* Ga2Te5 [I4/m]: r2SCAN mean atomic volume 32.8 Å^3/atom
* ordered Ba<sub>0.5</sub>Sr<sub>0.5</sub>Te [#123]: PBEsol mean atomic volume 39.2 Å^3/atom
* Pt3Ni5 [Cmmm]: PBEsol mean atomic volume 12.3 Å^3/atom
* Sc4Pd4SnPb [P4/m]: PET-OMat-S (machine-learned potential) mean atomic volume 19.7 Å^3/atom
* Pt<sub>5</sub>Zn<sub>4</sub>Ga [#123]: r2SCAN mean atomic volume 14.3 Å^3/atom
* NaLi<sub>2</sub>AgI<sub>4</sub> [#39]: HISS mean atomic volume 36.1 Å^3/atom
* Ba<sub>2</sub>PdPH [#11]: PET-MAD-S 1.6 (machine-learned potential) mean atomic volume 25.3 Å^3/atom
* Sc<sub>6</sub>Ge<sub>2</sub>N [#225]: PBEsol mean atomic volume 17.9 Å^3/atom
* RhPtGe<sub>2</sub> [#31]: PBEsol mean atomic volume 15.5 Å^3/atom
* Zr<sub>2</sub>In [#63]: HSE06 mean atomic volume 22.3 Å^3/atom
* Sr<sub>4</sub>Zn<sub>2</sub>Sb<sub>3</sub>P [#8]: MACE-MPA-0 (machine-learned potential) mean atomic volume 30.7 Å^3/atom
* In<sub>3</sub>WO<sub>3</sub>F<sub>3</sub> [#146]: PBEsol mean atomic volume 17.0 Å^3/atom
* Ta<sub>2</sub>Nb<sub>2</sub>C<sub>3</sub> [#166]: PET-OMAD-S (machine-learned potential) mean atomic volume 12.2 Å^3/atom
* Ir2ZnAl [P4/mmm]: MACE-MPA-0 (machine-learned potential) mean atomic volume 13.8 Å^3/atom
* MgZnAgF5 [Cmc21]: PBEsol mean atomic volume 12.7 Å^3/atom
* Hg<sub>2</sub>MgZnSe<sub>4</sub> [#82]: OFR2 mean atomic volume 26.4 Å^3/atom
* Nb<sub>2</sub>CuSi<sub>2</sub> [#71]: r2SCAN+SOC mean atomic volume 14.5 Å^3/atom
* ZrAuIn<sub>2</sub> [#123]: PBEsol mean atomic volume 20.0 Å^3/atom
* WCr<sub>3</sub>Al<sub>2</sub>C<sub>2</sub> [#156]: r2SCAN mean atomic volume 11.5 Å^3/atom
* ZrMo<sub>3</sub>Hf<sub>2</sub>Ta<sub>2</sub>C<sub>4</sub>N<sub>4</sub> [#12]: r2SCAN mean atomic volume 11.2 Å^3/atom
* Fe<sub>4</sub>Sb<sub>4</sub>SeS<sub>3</sub> [#1]: PBEsol mean atomic volume 16.4 Å^3/atom
* HfCo<sub>4</sub>Ga<sub>3</sub> [#123]: LDA mean atomic volume 12.0 Å^3/atom
* Ni<sub>2</sub>CoCu<sub>5</sub>Al<sub>8</sub> [#38]: r2SCAN mean atomic volume 12.3 Å^3/atom
* Ru2CoNi2Al5 [P4mm]: MACE-MPA-0 (machine-learned potential) mean atomic volume 12.6 Å^3/atom
* ordered Cs1.5Rb0.5KSb [P3m1, #156]: r2SCAN mean atomic volume 50.0 Å^3/atom
* Mg3Y2 [P4/mmm]: r2SCAN mean atomic volume 26.7 Å^3/atom
* AlNbO4 [C2/c]: PBEsol mean atomic volume 9.4 Å^3/atom
* SbPS [#1]: r2SCAN+rVV10 mean atomic volume 26.3 Å^3/atom
* TiGa<sub>3</sub>O<sub>6</sub> [#146]: PBEsol mean atomic volume 10.0 Å^3/atom
* NbRhAl<sub>2</sub> [#65]: r2SCAN mean atomic volume 14.9 Å^3/atom
* Bi<sub>4</sub>Sb<sub>2</sub>Se<sub>4</sub>Te<sub>5</sub> [#8]: rVV10 mean atomic volume 32.9 Å^3/atom
* W<sub>2</sub>AlGaSe<sub>8</sub> [#8]: revTPSS mean atomic volume 21.3 Å^3/atom